First-principles data

- cesium hexafluoroosmate(V) [R-3m]: PBEsol largest spin moment on one atom 2.074 μB